With LAK, we obtain for Cd4AsPCl2 (space group P1) (remark: doubtful: it includes the strain energy of another functional's geometry) an energy relative to the Pm ordering with 46% unlike pairs of -55.02 meV/atom.
With PBEsol+D3(BJ), we obtain for Mg4SSeTe2 (space group Cm) (remark: doubtful: it includes the strain energy of another functional's geometry) an energy relative to the Pm ordering with 46% unlike pairs of -6.829 meV/atom.